DFT results

## dried amorphous SiO2, with strained, exposed Si and 1.4 free OH per nm², C atom (in C5H9O2; bonded to 3 H and C; one of 3 alike) of reacted tBuCOOH (split into C5H9O2 (on Si) and H (on O)), coverage 0.69 per nm²
PBEsol ΔSCF on r²SCAN+rVV10 geometries results
remark: not checked against measurements; one small patch, and a learned potential made the glass; the surface is metastable, as it has a lower form; other products may be lower
core-level C 1s binding-energy shift (relative to C bonded to 3 H and C in gaseous tBuCOOH, a mean over 3 such atoms): 0.08 eV

## hydroxylated m-HfO2(-111) slab with 2.3 singly coordinated and 2.3 bridge-bonded OH groups per nm² of surface, C atom (bonded to 3 H and Al) of intact adsorbed AlHMe2, adsorbate coverage of 0.76 per nm²
r²SCAN ΔSCF on r²SCAN+rVV10 geometries results
remark: not checked against measurements; a bond of the surface opens
core-level C 1s binding-energy shift (relative to C bonded to 3 H and Al in gaseous AlHMe2): -1.91 eV
initial-state part of the C 1s shift (relative to C bonded to 3 H and Al in gaseous AlHMe2): -0.83 eV
final-state (screening) part of the C 1s shift (relative to C bonded to 3 H and Al in gaseous AlHMe2): -1.08 eV

## amorphous Al2O3 with a surface fluorine density of 7.2 nm⁻², C atom (bonded to H and 2 C) of intact adsorbed hexafluoroacetylacetone (enol), adsorbate coverage of 0.90 per nm²
PBEsol ΔSCF on r²SCAN+rVV10 geometries results
remark: not checked against measurements; one small patch, and a learned potential made the glass; the surface is metastable, as it has a lower form; less sure, as electrons probably drifted into a level that the hole pulls down
core-level C 1s binding-energy shift (relative to C bonded to H and 2 C in gaseous Hhfac): 0.04 eV

## nitrided SiO2/4H-SiC(11-20), C atom (bonded to 4 Si at 1.83 to 1.91 Å; 2.2 Å from the defect's centre; 2.2 Å into the 4H-SiC from the interface) at interstitial H (charge -1; 3.7 Å into the 4H-SiC from the interface) in a stack
PBEsol ΔSCF on HSE06 geometries results
remark: atoms' shifts narrowly missed their lab check; one small model of the interface
core-level C 1s binding-energy shift (relative to the mean line inside the 4H-SiC without the defect): -0.62 eV
initial-state part of the C 1s shift (relative to the mean line inside the 4H-SiC without the defect): -0.76 eV
final-state (screening) part of the C 1s shift (relative to the mean line inside the 4H-SiC without the defect): 0.14 eV

## Si(100)-(2×1), with one H on each dimer atom, C atom (in C8H11O2Si; bonded to H and 2 C; one of 5 alike) of the adsorbed product of the step Si-H* + SiPh(OMe)3 → Si-SiPh(OMe)2* + MeOH, coverage 0.85 per nm²
HSE06 ΔSCF on r²SCAN+rVV10 geometries results
remark: not checked against measurements; the product may have lower forms; less sure, as electrons probably drifted into a level that the hole pulls down
core-level C 1s binding-energy shift (relative to C bonded to H and 2 C in gaseous SiPh(OMe)3, a mean over 2 such atoms): -0.84 eV

## β-Si3N4(0001) with 6.0 NH2 and 6.0 NH per nm², C atom (in C4H12N2Si; bonded to 2 H and N) of the adsorbed product of the step N-SiH(NMe2)2* + H → N-SiH(NMe2)(NMeCH2)* + H2 (earlier: SiH(NMe2)3 binds at N-H and loses NMe2 as HNMe2), coverage 0.67 per nm²
HSE06 ΔSCF on r²SCAN+rVV10 geometries results
remark: not checked against measurements; the product may have lower forms; less sure, as electrons probably drifted into a level that the hole pulls down; about the mean of a spin-split line
core-level C 1s binding-energy shift (relative to C bonded to 3 H and N in gaseous SiH(NMe2)3): -2.32 eV

## bare monoclinic ZrO2(-111), C atom (bonded to 3 H and N; C-N 1.43 Å) of intact adsorbed Ta(NMe2)5, coverage 0.75 per nm²
HSE06 ΔSCF on r²SCAN+rVV10 geometries results
remark: not checked against measurements; partly dissociated, with a bond stretched by over 18%
core-level C 1s binding-energy shift (relative to C bonded to 3 H and N in gaseous Ta(NMe2)5): 0.12 eV